{"formula": "cotunnite-type lead difluoride", "case": "(010)-oriented surface, 5.8 Å thick layer", "xc": "PBE0@PBE", "electron affinity (EA) [eV]": 1.14}
{"formula": "zinc-blende cadmium(II) oxide", "case": "(110)-oriented surface, 9.1 Å thick layer", "xc": "HSE06 hybrid DFT", "electron affinity (EA) [eV]": 4.95}
{"formula": "bridgmanite (magnesium metasilicate)", "case": "(001)-oriented surface, 9.5 Å thick layer", "xc": "r2SCAN meta-GGA", "electron affinity (EA) [eV]": 2.71}
{"formula": "CuPt-ordered In2PAs", "sg": "R3m", "case": "(11-20) surface, 6.3 Å film", "xc": "SCAN", "electron affinity (EA) [eV]": 4.47}